Crystal, System, Functional, ZPE correction to the activation energy from the adsorbed state [eV], ZPE(TS) − ZPE(separated reactants) [eV], "ΔE_ZPE (coadsorption of both molecules, before reaction) [eV]", ZPE contribution to the overall reaction energy (reactants and products both separated) [eV]
Si(111):CH3 (one CH3 bound to each first-layer Si), "etch step (*Si)3Si(CH3) + HF(g) + HF(g) → (*Si)2SiF(CH3) + *SiH + HF(g) (HF breaking the Si-Si back bond, with a second HF as the proton's relay), cell area 1.15 nm²", r²SCAN+rVV10, -0.04, 0.08, 0.12, 0.05